DFT results

free-standing (011) slab of monoclinic (P21/c) ZrO2 with 4 cation layers, clean slab by r2SCAN+rVV10 (remark: not checked against measurements) → average net cation charge from Bader analysis in cation layer 1 from the surface, mean of both surfaces 2.59 e, average net cation charge from Bader analysis in cation layer 2 from the surface, mean of both surfaces 2.66 e